DFT results

Compound & Case & Theory & Remark & Intrinsic coercive field from the maximum slope of the switching path, forward [MV/cm] & E$_c$,int from the path's maximum slope, backward direction [MV/cm] \\
\hline
polar orthorhombic (Pca21) ZrO2 with Ca on 3.12% of the cation sites and compensating vacancies on 1.56% of the O sites & (111) film at -2% biaxial strain, one quasi-random Zr31CaO63 cell, uniform polarization reversal through the tetragonal structure & PBEsol & the same calculation in r2SCAN+rVV10 missed its lab check; real films switch at far lower fields & 7.3 & 6.1 \\
polar orthorhombic (Pca21) ZrO$_2$ with 6.25% Ge on the cation sites, the dopants filling adjacent cation planes in turn, normal to the b axis & mechanically free Zr$_{30}$Ge$_2$O$_{64}$ cell, single-domain switching by way of Pbcm, oxygen traversing the cation layers & LDA & the same calculation in r2SCAN+rVV10 missed its lab check; real films switch at far lower fields & 16.9 & 16.7 \\
cerium-doped ZrO$_2$ in the polar Pca2_1 phase, Ce on 6.25% of cation sites & -3% biaxially strained (111) film, disorder represented by a single Zr$_{30}$Ce$_2$O$_{64}$ SQS, concerted polarization flip along the tetragonal pathway & r2SCAN+rVV10 & this method missed its lab check; real films switch at far lower fields & 11.4 & 8.4 \\
titanium-doped Hf$_{0.5}$Zr$_{0.5}$O$_2$ in the polar Pca2_1 phase, Ti on 6.25% of cation sites & (111)-oriented film at +2% epitaxial strain, biaxial, one Hf$_{15}$Zr$_{15}$Ti$_2$O$_{64}$ special quasirandom structure, uniform switching in which polar layers become spacers and vice versa & LDA & the same calculation in r2SCAN+rVV10 missed its lab check; another path to the same state is lower; real films switch at far lower fields & 14.7 & 14.8 \\
polar orthorhombic (Pca21) Hf$_{0.5}$Zr$_{0.5}$O$_2$ with Ni on 6.25% of the cation sites and compensating vacancies on 3.12% of the O sites & at zero stress, one Hf$_{15}$Zr$_{15}$Ni$_2$O$_{62}$ SQS realization, spatially uniform switching, roles of polar and spacer layers exchanged & LDA & the same calculation in r2SCAN+rVV10 missed its lab check; real films switch at far lower fields & 9.4 & 5.3 \\
wurtzite Al0.75Sc0.25N with Y on 8.33% of the cation sites & (0001) film at -2% biaxial strain, one quasi-random Al32Sc12Y4N48 cell, uniform polarization reversal through the layered hexagonal structure & r²SCAN & the same calculation in r2SCAN+rVV10 missed its lab check; real films switch at far lower fields & 34.4 & 33.0 \\
La/Ta co-substituted Pca2₁ ZrO$_2$ (La on 3.12% of cation sites, Ta on 3.12% of cation sites) & zero stress, one Zr$_{30}$LaTaO$_{64}$ SQS supercell, coherent switching path through the t-phase & r2SCAN+rVV10 & this method missed its lab check; real films switch at far lower fields & 10.1 & 9.9 \\
polar orthorhombic (Pca21) HfO2 with Sb on 18.8% of the cation sites and compensating vacancies on 4.69% of the O sites & stress-free, one quasi-random Hf26Sb6O61 cell, uniform polarization reversal with oxygen crossing the cation planes, through Pbcm & r²SCAN & the same calculation in r2SCAN+rVV10 missed its lab check; real films switch at far lower fields & 18.5 & 14.0 \\